Calculated properties

O-terminated TiN(111) with 1 ML O on the sites of the next N layer and H on 1/3 of the O atoms, reaction O-H* + MoO2Br2 → O-MoO2Br* + HBr, surface cell area 0.93 nm², p = 10 Pa by transition-state theory on rev-vdW-DF2//r2SCAN+rVV10 (remark: this method missed its lab check on sticking probabilities; the path was followed in a higher electronic state) -> log10 of the reaction probability per impingement at T = 250 °C -3.9
hydroxylated (0001) face of hexagonal La2O3 at an areal OH density of 10.0 nm⁻², reaction OH* + aniline → NHPh* + H2O, surface cell area 1.20 nm², p = 10 Pa by transition-state theory on rev-vdW-DF2//r2SCAN+rVV10 (remark: this method missed its lab check on sticking probabilities; the slab has a lower form; the surface has many forms, and lower ones may exist) -> log10 of the reaction probability per impingement at T = 250 °C -7.7
gas-phase exchange reaction of platinum acetylacetonate, Pt(acac)2, with Zn(C2H5)2 yielding Pt(C2H5)(acac) and Zn(C2H5)(acac), acac: acetylacetonate by transition-state theory with Eckart tunneling on ωB97M-V//ωB97X-D3(BJ) (remark: not checked against measurements) -> log10 of the per-collision reaction probability at 100 °C in the high-pressure limit -16.6, log10 of the per-collision reaction probability at 200 °C in the high-pressure limit -14.4, log10 of the per-collision reaction probability at 300 °C in the high-pressure limit -13.0, log10 of the per-collision reaction probability at 400 °C in the high-pressure limit -11.9
the gas-phase protolysis MoH2Cp2 + N2H4 → MoH(NH2NH)Cp2 + H2 by transition-state theory with Eckart tunneling on ωB97M-V//ωB97X-D3(BJ) (remark: this method missed its lab check on rates; one step's saddle wasn't found in DFT) -> log10 of the per-collision reaction probability at 100 °C in the high-pressure limit -41.8, log10 of the per-collision reaction probability at 200 °C in the high-pressure limit -34.0, log10 of the per-collision reaction probability at 300 °C in the high-pressure limit -29.0, log10 of the per-collision reaction probability at 400 °C in the high-pressure limit -25.4
gas-phase reaction HN(CH3)2 + Si(OCH3)(OSiH3)3 → CH3OH + Si(OSiH3)3(N(CH3)2), second reactant: a molecular model of a methoxy group; surface modeled: silica by transition-state theory with Eckart tunneling on ωB97M-V//ωB97X-D3(BJ) (remark: not checked against measurements) -> log10 of the per-collision reaction probability at 100 °C in the high-pressure limit -20.6, log10 of the per-collision reaction probability at 200 °C in the high-pressure limit -17.9, log10 of the per-collision reaction probability at 300 °C in the high-pressure limit -16.1, log10 of the per-collision reaction probability at 400 °C in the high-pressure limit -14.9
gas-phase reaction Hf(CH3O)3Cp + Si(OH)(NH2)3 → Hf(OSi(NH2)3)(CH3O)3 + CpH, second reactant: a molecular model of a silanol on nitride; surface modeled: silicon nitride by transition-state theory with Eckart tunneling on ωB97M-V//ωB97X-D3(BJ) (remark: not checked against measurements; another of the model's groups binds in the highest saddle, which may lie too low) -> log10 of the per-collision reaction probability at 100 °C in the high-pressure limit -9.2, log10 of the per-collision reaction probability at 200 °C in the high-pressure limit -9.0, log10 of the per-collision reaction probability at 300 °C in the high-pressure limit -8.8, log10 of the per-collision reaction probability at 400 °C in the high-pressure limit -8.6
gas-phase abstraction reaction of H atoms with WF5 to give WF4 and HF by transition-state theory with Eckart tunneling on ωB97M-V//ωB97X-D3(BJ) (remark: not checked against measurements; spin-contaminated; strong spin-orbit coupling is left out) -> log10 of the per-collision reaction probability at 100 °C in the high-pressure limit -11.3, log10 of the per-collision reaction probability at 200 °C in the high-pressure limit -9.9, log10 of the per-collision reaction probability at 300 °C in the high-pressure limit -8.8, log10 of the per-collision reaction probability at 400 °C in the high-pressure limit -8.0
gas-phase reaction SiCl3(CH2CH2CH3) + Si(NH2)4 → Si(NH2)3(NHSiCl2(CH2CH2CH3)) + HCl, second reactant: a molecular model of an amino group; surface modeled: silicon nitride by transition-state theory with Eckart tunneling on ωB97M-V//ωB97X-D3(BJ) (remark: not checked against measurements) -> log10 of the per-collision reaction probability at 100 °C in the high-pressure limit -9.9, log10 of the per-collision reaction probability at 200 °C in the high-pressure limit -9.2, log10 of the per-collision reaction probability at 300 °C in the high-pressure limit -8.8, log10 of the per-collision reaction probability at 400 °C in the high-pressure limit -8.4